{"formula": "MgMnTeO6", "sg": "P312", "case": "P = 8 GPa", "xc": "PBEsol", "remark": "not the ground state", "relative change in volume ΔV/V0 [%]": -5.468}
{"formula": "FePtNi14", "sg": "Amm2", "case": "under biaxial strain of -2.25% in the (100) plane", "xc": "PBEsol+DMFT", "highest long-lived on-site d-electron moment in the paramagnetic (PM) phase [Bohr magnetons]": 2.467, "max. instantaneous d moment [Bohr magnetons]": 2.729}
{"formula": "Lu3As2Se", "sg": "P-3m1", "xc": "HSE06", "density of states within about 0.2 eV of the Fermi energy [states/eV per atom]": 0.200}
{"formula": "Ti8Ir", "sg": "I4/mmm", "case": "at 8 GPa", "xc": "r2SCAN", "mean atomic volume [Å^3/atom]": 15.6}
{"formula": "TaMo2", "sg": "Fd-3m", "xc": "PET-OMat-S (machine-learned potential)", "frequency of the lowest Γ-point optical mode (negative values denote imaginary frequencies) [cm⁻¹]": 110.2}
{"formula": "Os8Al", "sg": "I4/mmm", "xc": "PET-OMat-S (machine-learned potential)", "ΔHf [eV per atom]": 0.47}
{"formula": "La2Pt2SiGe3", "sg": "Amm2", "case": "uniaxially strained by +1.5% along [001]", "xc": "PBEsol", "remark": "doubtful", "E_strained − E_unstrained [meV atom⁻¹]": 1.684}
{"formula": "BaSr3O8", "sg": "Pmm2", "case": "+3.38% shear strain between [001] and [100]", "xc": "evGW0@r2SCAN", "calculated energy gap [eV]": 5.36}
{"formula": "AlCu11", "sg": "C2/m", "xc": "HSE06", "ΔHf [eV per atom]": -0.06}
{"formula": "Sc2CoAl", "sg": "P4/mmm", "case": "in the unit cell of Sc2CoIn", "xc": "PBEsol", "orbital magnetic moment μL of the most magnetic species [Bohr magnetons]": 0.036}
{"formula": "Fe7Pt9", "sg": "I4/mmm", "xc": "SevenNet-0 (machine-learned potential)", "remark": "not the ground state", "elastic stiffness c44 [GPa]": 80.77, "νH": 0.381, "isotropic aggregate VP [km/s]": 4.082, "polycrystalline shear wave velocity [km/s]": 1.791, "Debye temperature from elastic constants [K]": 249.4}
{"formula": "YSi3", "sg": "Cmcm", "case": "at 2 GPa", "xc": "PET-OMat-S (machine-learned potential)", "mean atomic volume [Å^3/atom]": 18.6}
{"formula": "TlNaCdS2", "sg": "P2/c", "xc": "PBEsol", "theoretical density [g cm⁻³]": 4.381, "average nearest-neighbor distance ⟨dNN⟩ [Å]": 2.650, "a [Å]": 6.885, "unit-cell edge length b [Å]": 6.834, "cell length c [Å]": 6.755, "conventional unit cell angle β [deg]": 105.6}
{"formula": "Rb2Ag2SnSe4", "sg": "C222", "xc": "r2SCAN", "electron effective mass [m_0]": 0.27}
{"formula": "Zr2NiSi3", "sg": "Fmmm", "xc": "MACE-MPA-0 (machine-learned potential)", "Voigt–Reuss–Hill shear modulus [GPa]": 88.21, "Hill Young's modulus EH [GPa]": 218.7, "νH": 0.240, "isotropic aggregate VP [km/s]": 6.760, "polycrystalline shear wave velocity [km/s]": 3.955, "Debye temperature from elastic constants [K]": 518.5}
{"formula": "Pb4SnSe3Te2", "sg": "R3m", "case": "under biaxial strain of +0.75% in the (11-20) plane", "xc": "GFN1-xTB (tight binding)", "E_strained − E_unstrained [meV atom⁻¹]": 1.612, "mean in-plane stress (negative in compression) [GPa]": 1.251}
{"formula": "Ni2Fe", "sg": "P2/m", "case": "applied [010]–[001] shear of +3.6%", "xc": "r2SCAN", "density of states within about 0.2 eV of the Fermi energy [states/eV per atom]": 0.751, "spin polarization P close to the Fermi level [%]": -64.70, "largest atomic spin magnetic moment [Bohr magnetons]": 2.936}
{"formula": "CrMo3C2N2", "sg": "P3m1", "xc": "r2SCAN+rVV10", "density of states within about 0.2 eV of the Fermi energy [states/eV per atom]": 0.367}
{"formula": "Y2SnTe4", "sg": "Cm", "case": "P = 1 GPa", "xc": "TASK", "harmonic average of the effective mass of holes over crystal directions [m_0]": 0.689}
{"formula": "TiMnCo4", "sg": "F-43m", "case": "under biaxial strain of +1.5% in the (001) plane", "xc": "PBEsol", "theoretical density [g cm⁻³]": 7.937, "average nearest-neighbor distance ⟨dNN⟩ [Å]": 2.432, "shortest Co–neighbor distance in the first coordination shell [Å]": 2.305, "longest Co–neighbour distance in the first coordination sphere [Å]": 2.349, "strain along the (001) plane normal [%]": -1.361}
{"formula": "In6AlP5Sb2", "sg": "R3m", "xc": "PBEsol", "mean atomic volume [Å^3/atom]": 27.1}
{"formula": "AgAu2PSe4", "sg": "I-42m", "xc": "r2SCAN", "mean atomic volume [Å^3/atom]": 24.7}
{"formula": "AgAu3Bi4O8", "sg": "R-3m", "xc": "PBEsol", "calculated smallest valence-to-conduction band gap at the same k-point [eV]": 0.491}
{"formula": "CdSc2SnO6", "sg": "R3", "xc": "LDA", "mean atomic volume [Å^3/atom]": 12.0}
{"formula": "Zr3In2S6", "sg": "C2/m", "case": "-1.5% biaxial strain in the (010) plane", "xc": "PBEsol", "mean atomic volume [Å^3/atom]": 21.9}
{"formula": "Cr6Al2GaB6", "sg": "C2/m", "case": "under biaxial strain of +2% in the (100) plane", "xc": "PET-MAD-S 1.6 (machine-learned potential)", "mean atomic volume [Å^3/atom]": 9.6}
{"formula": "Na2TaVS4", "sg": "P-6", "xc": "LDA", "remark": "doubtful: it includes the strain energy of another functional's geometry", "ΔHf [eV per atom]": -1.31}
{"formula": "MgRuIn", "sg": "Amm2", "case": "under biaxial strain of -2.4% in the (001) plane", "xc": "PBEsol", "E_strained − E_unstrained [meV atom⁻¹]": 14.82, "mean in-plane stress (negative in compression) [GPa]": -6.006}
{"formula": "MgCN2", "sg": "R-3m", "case": "-2% uniaxial strain along [0001]", "xc": "TM", "electron effective mass [m_0]": 0.97}
{"formula": "Sr2Ca2Sb2S", "sg": "I4/mmm", "case": "applied [001]–[110] shear of +4.5%", "xc": "PET-OMAD-S (machine-learned potential)", "E_strained − E_unstrained [meV atom⁻¹]": 3.916, "τ [GPa]": 0.858}
{"formula": "Mn3Pd5", "sg": "P4/mmm", "case": "spins ferromagnetic", "xc": "r2SCAN", "mean atomic volume [Å^3/atom]": 15.1}
{"formula": "C2H8ClN5O", "sg": "P-1", "case": "uniaxially strained by -4.5% along [001], zero transverse strain", "xc": "LDA", "remark": "doubtful", "harmonic average of the effective mass of holes over crystal directions [m_0]": 3.783}